Simulation summary

clean GaAs (110), reaction CBr4(g) → CBr3* + Br* (dissociative adsorption; CBr3 goes to the As atom and Br to the Ga atom) at two top atoms that face each other across a trough (bare Ga and bare As), 1.35 nm² simulation cell by r²SCAN+rVV10 → C-As bond length of the newly formed bond in the product 2.03 angstrom, Br-Ga bond length of the newly formed bond in the product 2.36 angstrom